Simulation summary

- reaction N2H4* → 2 NH2* on Ru(0001) precovered with 1.3 hfac per nm², 1.59 nm² cell, hfac: hexafluoroacetylacetonate: r²SCAN+rVV10//rev-vdW-DF2 (remark: the same calculation in rev-vdW-DF2 missed its lab check on clean surfaces' barriers; the clean surface's cell may differ in width) ΔETS relative to the clean surface (gas-phase reference for both) -0.43 eV